crystal, space group, method, remark, result
LuSiB₃O₈, "P2₁/c, monoclinic", r2SCAN meta-GGA, with a line 99% as strong at 967 cm⁻¹, frequency of the strongest IR mode between 770 and 1250 cm⁻¹ 854 cm⁻¹
buetschliite (K₂CaC₂O₆), -, r2SCAN meta-GGA, -, frequency of the strongest IR mode between 770 and 1250 cm⁻¹ 852 cm⁻¹; integrated intensity of the strongest infrared band in the 770–1250 cm⁻¹ region 112 km/mol per formula unit; total IR intensity per unit volume between 770 and 1250 cm⁻¹ 0.83 km/mol per Å³